Within r2SCAN+rVV10, CsBiBeS3 in P2_1/m is found to have a nearest-neighbour bond length d(Be–S) of 2.10 Å, a nearest-neighbour bond length d(Bi–S) of 2.64 Å and a nearest-neighbour bond length d(Cs–S) of 3.47 Å.

CaInSn in P2_1/c was studied in r2SCAN, where its ħω_p (intraband, unscreened) equals 1.77 eV, its minimum principal-axis bare plasma energy ħω_p,min equals 1.14 eV, its first (lowest) plasmon energy equals 11.99 eV, its solar energy absorption of an opaque layer equals 42 %, its visible light transmittance of a 10 nm film equals 13 % and its spectral width of the indefinite-permittivity range equals 0.00 eV.

Within r2SCAN, Hf2Fe5AlB2 in P4/mbm is found to have a mean Hf Bader volume of 12.1 Å^3, a mean Fe Bader volume of 13.1 Å^3, a mean Al Bader volume of 8.2 Å^3 and a mean B Bader volume of 8.9 Å^3.

Within r2SCAN+rVV10, C10H9Mo2N3O8 in P-1 is found to have a Pugh's ratio B/G of 2.42, a longitudinal elastic wave velocity (vl) of 3.83 km s⁻¹, a transverse acoustic velocity of 1.98 km s⁻¹, a mean acoustic wave velocity of 2.21 km s⁻¹, a Debye temp. of 301 K and a minimum lattice thermal conductivity of 0.90 W m-1 K-1.

Mg14NiVO16 in Pmmm was studied in r2SCAN+U, where its abs(CQ) for V equals 1.44 MHz and its highest zero-field quadrupole resonance frequency of the V nuclei equals 0.300 MHz.

Within r2SCAN, HfFeGe in I4/mmm is found to have a mean Hf Bader volume of 14.8 Å^3, a mean Fe Bader volume of 12.9 Å^3 and a mean Ge Bader volume of 20.3 Å^3.

Within r2SCAN, SrPd2Ag in R-3m is found to have a reflectivity at 450 nm of 53 %, a reflectivity at 550 nm of 56 %, a reflectivity at 633 nm of 58 % and a reflectivity at 650 nm of 58 %.

Within r2SCAN, TiTaNb2Mo in P2_1/m is found to have a volume-normalised absorption cross-section of a small spherical particle in water over 400–700 nm of 13 μm²/μm³ and a volume-normalised absorption cross-section of a small spherical particle in water over 700–1350 nm of 4.1 μm²/μm³.

Within r2SCAN, CaAg2In in P6_3/mmc is found to have a density of states at the Fermi level of 0.39 per eV per atom.

Within r2SCAN+U, Na3Fe2O6 in C2 is found to have a total magnetic moment per atom of 0.00 Bohr magnetons per atom.

Within r2SCAN+U, Na9Co2O7 in Pca21 is found to have a total magnetic moment per atom of 0.00 Bohr magnetons per atom.

Within r2SCAN, Rh5IrIn6 in P2/m is found to have a V/N of 16.5 Å³ per atom.

Rb2BaPb2S4 in C2/m was studied in r2SCAN+rVV10, where its occupation n_4p per Rb atom equals 6.0, its occupied Rb 4p band center relative to the valence band maximum equals -11.01 eV, its occupation n_5p per Ba atom equals 6.0, its occupied Ba 5p band center relative to the valence band maximum equals -12.14 eV, its occupation n_6s per Pb atom equals 1.8 and its occupied Pb 6s band center relative to the valence band maximum equals -7.33 eV.

La2BiNiO6 in P2_1/c was studied in r2SCAN+U, where its average partial charge on lanthanum by Bader partitioning equals 2.15 e, its average partial charge on bismuth by Bader partitioning equals 2.08 e, its average partial charge on nickel by Bader partitioning equals 1.33 e and its average partial charge on oxygen by Bader partitioning equals -1.29 e.

Within r2SCAN+rVV10, Au2SnTe2 in R-3m is found to have a density of states at the Fermi level with spin-orbit coupling of 0.03 per eV per atom.

Within r2SCAN+rVV10 shifted to the HSE06 gap, C26H20N2O4S4 in P-1 is found to have a n(0) of 2.15, an electronic dielectric constant of 4.64, a real part of the complex refractive index at 589 nm of 2.51, a long-wavelength refractive-index anisotropy of 1.119, an optical anisotropy Δn (589 nm) of 1.189 and a direct-transition absorption onset at α = 1 × 10⁴ cm⁻¹ of 1.72 eV.